First-principles data

L12 TiPd3 (space group Pm-3m) by GGA-PBE -> bulk modulus 180 GPa
Co3Ni4Cu (space group P2/m) by EAM (force field) -> bulk modulus 174 GPa
Sc<sub>6</sub>AlN<sub>7</sub> (space group Immm) by SevenNet-0+D3(BJ) (machine-learned potential) -> bulk modulus 218 GPa
Al4P2AsSb (space group Pmm2) by GGA-PBEsol -> bulk modulus 73 GPa
In3Al3AsSb5 (space group Pmm2) by MACE-MPA-0+D3(BJ) (machine-learned potential) -> bulk modulus 54 GPa
PdNi<sub>3</sub>Si<sub>2</sub> (space group P-3m1) by SevenNet-0 (machine-learned potential) -> bulk modulus 217 GPa
MoTiN<sub>2</sub> (space group P-6m2) by PET-MAD-S 1.6 (machine-learned potential) -> bulk modulus 239 GPa
YScIn<sub>2</sub>N<sub>4</sub> (space group R-3m), R-3m ordering, 33% unlike pairs by PET-MAD-S 1.6 (machine-learned potential) -> bulk modulus 176 GPa
rock-salt zirconium carbide (space group Fm-3m) by MACE-MPA-0 (machine-learned potential) -> bulk modulus 277 GPa [experiment: bulk modulus = 206 GPa (298 K)]
HfWCSi (space group R3m) by PET-OMat-S (machine-learned potential) -> bulk modulus 188 GPa
Ni3Co4 (space group I4/mmm) by MACE-MPA-0 (machine-learned potential) -> bulk modulus 215 GPa
Zn<sub>2</sub>SeTe (space group Pmmm) by GGA-PBE -> bulk modulus 70 GPa
ZrIrSi<sub>2</sub> (space group Pmn2<sub>1</sub>) by PET-MAD-S 1.6 (machine-learned potential) -> bulk modulus 169 GPa
Mo3ReSe8 (space group Pmm2) by GFN1-xTB (tight binding) (remark: doubtful: it relaxed to a cell whose proportions differ from the given one's by over 8%) -> bulk modulus 42 GPa
MnFe<sub>2</sub>Co<sub>2</sub> (space group Fmmm) by MEAM (force field) -> bulk modulus 183 GPa
HfSiC2 (space group P3m1) by SevenNet-0 (machine-learned potential) -> bulk modulus 194 GPa
Ga<sub>3</sub>As<sub>2</sub>Sb (space group Pm) by GGA-PBE -> bulk modulus 54 GPa
Pt<sub>2</sub>NiCu<sub>3</sub> (space group Cm) by EAM (force field) -> bulk modulus 170 GPa
Na<sub>2</sub>InAl (space group F-43m), fixed Na<sub>2</sub>InGa cell by GGA-PBEsol -> bulk modulus 31 GPa
SrTi<sub>2</sub>SnO<sub>6</sub> (space group P4/mmm) by MACE-MPA-0 (machine-learned potential) -> bulk modulus 179 GPa
Zr<sub>6</sub>CB<sub>5</sub> (space group C2/m) by SevenNet-l3i5 (machine-learned potential) -> bulk modulus 184 GPa
MgIn<sub>2</sub>SbP (space group P6<sub>3</sub>mc) by MACE-MPA-0 (machine-learned potential) -> bulk modulus 44 GPa
ZrZn<sub>2</sub>In (space group P4/mmm) by GGA-PBE -> bulk modulus 90 GPa
In<sub>4</sub>TeSe<sub>2</sub>S (space group P3m1) by PBE+D3(BJ) -> bulk modulus 27 GPa